pristine Ru(0001), band of the symmetric W-F stretch of F bonded to Ru and W (one mode per cell) at the reacting site before the step WF4* → WF3* + F* (earlier: WF6 dissociates at its bond to F, then the fragment gives F to the face), 1.0 nm² surface cell / rev-vdW-DF2 (remark: such values missed their lab check in r2SCAN+rVV10) / harmonic frequency 535 cm⁻¹
layered hexagonal (held flat) AlN with Mg on 12.5% of the cation sites and Hf on 12.5% of the cation sites, with the dopants filling whole columns along c, σ = 0, Al36Mg6Hf6N48 supercell / LDA (remark: not checked against measurements) / cell parameter a 3.350 angstrom / lattice constant c 4.249 angstrom
the reaction Si3H8* → SiH3SiH2SiH2* + H* on Si-terminated tetragonal MoSi2(112) precovered with 8.1 Cl per nm², 1.24 nm² cell / harmonic transition-state theory on rev-vdW-DF2 (remark: this method missed its lab check on clean surfaces' barriers; the layer has a lower arrangement that the search missed; the surface itself rearranges; the layer rearranges into a higher form than its reference, and a lower one may exist; may include a further rebuilding of the surface) / log10 of the reactive uptake coefficient at 300 °C, excluding site blocking by the layer -14.4
solid Ce(C13H32N3Si2)(hmds)2 (C13H32N3Si2 has SMILES CC(C)N=C([N-]C(C)C)N([Si](C)(C)C)[Si](C)(C)C), molecular crystal, space group P21/c, Z = 4 in the primitive cell / r2SCAN-D4//rev-vdW-DF2 (remark: the same calculation in rev-vdW-DF2 missed its lab check on differences between like compounds) / sublimation energy excluding zero-point and thermal contributions 140.9 kJ mol⁻¹ / latent heat of sublimation at 298 K, estimated by subtracting 2RT from the static energy 135.9 kJ mol⁻¹ / ΔE_disp (D4 part of the static sublimation energy) 114.6 kJ mol⁻¹
SiC (polytype 3C, space group F-43m, dopant V, Si-site dopant occupancy 3.12%, concentration 1.5×10²¹ cm⁻³), ordered doping, neutral -42m-symmetry centers, lattice parameters constrained to undoped r2SCAN values, excluding spin-orbit coupling / HSE06 on r2SCAN geometries (remark: not checked against measurements; another form is close in energy, and other methods may prefer it) / mean energy of the 2nd-lowest spin-majority V d-like level in the CB above the VB edge 4.08 eV / second-lowest majority-spin V d resonant band minimum in the conduction band relative to the VBM 3.93 eV / E_top of the second-lowest majority-spin V d conduction-band level − E_VBM 4.21 eV / filling of the second-lowest majority-spin V d level in the conduction band 0.0 % / V site projection of the second-lowest spin-majority V d-derived conduction-band state 45 %
amorphous InGaZnO_x (In/Ga/Zn molar ratio 2/1/3), O atom (bonded to 2 In and 1 Zn; 3.50 Å from the defect) at interstitial H (charge -1; as a hydroxyl; nearest metals Zn at 2.5 Å, Ga at 2.7 Å, Zn at 2.7 Å, In at 2.9 Å and In at 2.9 Å) / r2SCAN (remark: such values missed their lab check; a learned potential made the glass; it may ionize in a larger cell; metals trap two of the electrons, and in HSE06 such forms are almost never as stable as charge +1; includes a lasting rearrangement of the glass) / C_Q(¹⁷O) 4.57 MHz / EFG tensor asymmetry 0.32
CoSi2 (Fm-3m), free-standing 1.13 nm thick (110) film, 6 atomic layers, with 5 H atoms/nm² adsorbed in an ordered layer on the top face, 300 K, current along [1-10], by projection on atomic spheres / r2SCAN / relative contribution of atomic layer 6 from the top (cobalt and silicon) to the ballistic conductance 22.8 %
single interstitial Sb atom in a-Ru50Ti50, relaxed from the largest voids, site-averaged / r2SCAN (remark: this method missed its lab check; a learned potential made the glass; single hops understate the barrier to diffusion) / lowest single-hop migration barrier 0.89 eV